First-principles data

| compound | case | method | remark | log10 of the rate of crossing the barrier in s⁻¹ (from the gas at 1 Torr, per free site, 25 °C) | log10 of the rate of crossing the barrier in s⁻¹ (from the gas at 1 Torr, per free site, 250 °C) | log10 of the rate of crossing the barrier in s⁻¹ (from the gas at 1 Torr, per free site, 600 °C) |
|---|---|---|---|---|---|---|
| H-terminated Si(100)-(2×1), one H per dimer atom | etch step Cl2(g) → Cl (held as an anion, near the surface but with no covalent bond to it) + Cl (on a further Si and a further Si), with the surface's Si-Si parted (the first reaction of Cl2 near the Si-Si back bond of (*Si)2SiCl2; once the site has reacted with 1 HCl), A = 1.18 nm² per surface cell | transition-state theory on RPBE//r²SCAN+rVV10 | r2SCAN+rVV10 missed its lab check on barriers; a lower path may exist; another bond may react more easily | -11.8 | -5.8 | -2.5 |